compound; space group; system; theory; ΘD (elastic) [K]
zinc hexafluorozirconate (ZnZrF6); R-3m, no. 166; lattice parameters set to CdZrF6 values; DFT (PBEsol); 284.0